| Formula | Symmetry | System | Functional | Remark | Highest optical phonon frequency at Γ [cm^-1] |
|---|---|---|---|---|---|
| Zr<sub>2</sub>Ni<sub>4</sub>ZnAl | P-3m1, #164 | - | DFT-HSE06 | without LO-TO splitting | 348 |
| FeNi3S4 | P-43m | - | DFT-r2SCAN | doubtful; without LO-TO splitting | 394 |
| Ni5Cu7 | Cmmm | - | DFT-PBEsol | without LO-TO splitting | 285 |
| Y<sub>4</sub>CoPtPd | P2/m, #10 | - | DFT-PBEsol | without LO-TO splitting | 203 |
| HfNbCoSi<sub>2</sub> | C2/m, #12 | - | PET-OMat-S (machine-learned potential) | without LO-TO splitting | 468 |
| Tl<sub>2</sub>YBiS<sub>4</sub> | P2/m, #10 | - | DFT-PBEsol | without LO-TO splitting | 264 |
| La2OS2 | P4/nmm | - | MACE-MPA-0+D3(BJ) (machine-learned potential) | without LO-TO splitting | 497 |
| Au<sub>5</sub>BiS<sub>4</sub> | P-1, #2 | - | PET-OMat-S (machine-learned potential) | without LO-TO splitting | 340 |
| PbZn<sub>5</sub>S<sub>6</sub> | P3m1, #156 | - | PET-OMat-S (machine-learned potential) | without LO-TO splitting | 329 |
| Nb<sub>6</sub>NiAg | Pm-3, #200 | - | DFT-PBEsol | without LO-TO splitting | 258 |
| CaIn<sub>2</sub>Se<sub>4</sub> | P-42m, #111 | - | DFT-PBEsol | without LO-TO splitting | 221 |
| C<sub>8</sub>H<sub>18</sub>N<sub>2</sub>O<sub>4</sub> | C2/m, #12 | P = 6 GPa | r²SCAN+D3(BJ) | without LO-TO splitting | 3210 |
| Ag<sub>2</sub>Tl | Cmcm, #63 | - | DFT-PBEsol | without LO-TO splitting | 144 |
| IrYF<sub>6</sub> | R-3, #148 | - | DFT-r2SCAN | doubtful: it relaxed to a cell whose proportions differ from the given one's by over 8%; without LO-TO splitting | 619 |
| MnGeO<sub>3</sub> (manganese metagermanate) | R32, #155 | - | SevenNet-l3i5 (machine-learned potential) | not the ground state; without LO-TO splitting | 668 |
| ZnNi<sub>3</sub>S<sub>4</sub> | P-43m, #215 | - | PET-OMat-S (machine-learned potential) | without LO-TO splitting | 327 |